ordered VS1.5Se0.5 in P-6m2, hexagonal, +3% biaxial strain parallel to (0001) | r2SCAN+rVV10 | net magnetic moment μ: 0.32 μB per atom
Mo2CsO6 in Fd-3m, cubic | optB86b-vdW | net magnetic moment μ: 0.10 μB per atom